Q: What does r²SCAN give for Al2 O7 Si1 Sr2 (Cmm2, #35)?
A: The crystallographic density D_x is 3.78 g cm⁻³, the formation energy ΔE_cp relative to the most competing phases is 22 meV atom⁻¹ and the cohesive energy is 6.25 eV atom⁻¹.

Task: estimate the HSE06+D3 result for CuIn3As2Te2 (P-4m2).
Answer: formation energy from the elements -0.30 eV atom⁻¹

Q: What does r²SCAN give for a (11-21)-oriented surface of Ga1 Hf1 Ni1 (P-62m, #189) (no spin)?
A: The surface energy per unit area is 1.97 J m⁻².

Q: What does r²SCAN give for MgBe2N2 (P-3m1)?
A: The net magnetic moment μ is 0.00 μB per atom.

Task: estimate the r2SCAN+rVV10 result for C1 N1 Na1 S1 (Pnma, #62).
Answer: modulus of rigidity 8 GPa and E-modulus 22 GPa

Q: What does r²SCAN give for tetragonal LiMnO2?
A: The crystallographic density D_x is 4.25 g cm⁻³, the formation energy ΔE_cp relative to the most competing phases is 18 meV atom⁻¹ and the cohesive energy is 4.81 eV atom⁻¹.
As measured, LiMnO2 (orthorhombic, Pmmn) has a density of 4.2 g/cm³.

Task: estimate the r²SCAN result for Al1 Pd5 Sc2 (Pbam, #55).
Answer: modulus of rigidity 24.5 GPa and E-modulus 69.6 GPa

Task: estimate the PBEsol+DMFT at 600 K with a fixed double counting, paramagnetic result for As1 Ti1 Zr1 (I4/mmm, #139).
Answer: paramagnetic DMFT band gap 0.0 eV, mass renormalisation factor within DMFT 1.21, linear specific-heat coefficient γ (DMFT, per f.u.) 4.4 mJ/(mol K²), largest equal-time local moment ⟨m_z²⟩^(1/2) from dynamical mean-field theory (DMFT) 1.65 μ_B and DMFT long-time local moment along one axis in the paramagnetic state, maximum over sites 0.20 μ_B

Q: What does r²SCAN give for La1 O11 Ta3 Zr1 (C2221, #20)?
A: The volume is 13.5 A^3/atom.

Task: estimate the r2SCAN+U result for Ba1 Fe2 O5 Y1 (Pmma, #51).
Answer: bulk elastic modulus 141 GPa

Q: What does r²SCAN give for Tc2 W1 Zr1 (Fm-3m, #225)?
A: The crystallographic density D_x is 12.10 g cm⁻³, the formation energy ΔE_cp relative to the most competing phases is -39 meV atom⁻¹, the cohesive energy is 6.85 eV atom⁻¹ and the Fermi-level density of states is 0.28 per eV per atom.

Q: What does r²SCAN give for γ′-TiCo3?
A: The maximum on-site magnetic moment is 1.33 μ_B, the μ_0M_s is 0.71 T and the abs((N_↑ − N_↓)/(N_↑ + N_↓)) at E_F is 93 %.